Task: estimate the PBEsol result for RuNiGe<sub>4</sub>(11-20) surface (space group R-3m) (4.1 Å slab).
Answer: calculated band gap 0.00 eV